Calculated properties

1. Bi₂SrO₆ (P3̄1m, #162), uniaxially strained by +3% along [112̄0]: MACE-MPA-0+D3(BJ) (machine-learned potential) energy relative to the unstrained cell 4.847 meV/atom, uniaxial stress, positive in tension 3.168 GPa
2. In₆AsP₅ (P31m, #157), shear strain of +3% between the [112̄0] and [11̄00] directions: DFT (PBEsol) energy relative to the unstrained cell 2.234 meV/atom, shear stress 0.924 GPa